Computed values

With DD-RSH-CAM, we obtain for the Mo_Si defect in 4H-silicon carbide in P63mc, No. 186 (on the 2a site with 4 C neighbours at a mean 1.88 Å) a minimum Mo–C interatomic distance in charge state +2 of 1.93 Å, an off-center distance of the Mo dopant, charge state +2 of 0.05 Å, a minimum Mo–C interatomic distance in charge state +1 of 1.97 Å, an off-center distance of the Mo dopant, charge state +1 of 0.06 Å, a minimum Mo–C interatomic distance in charge state 0 of 2.02 Å and an off-center distance of the Mo dopant, charge state 0 of 0.08 Å.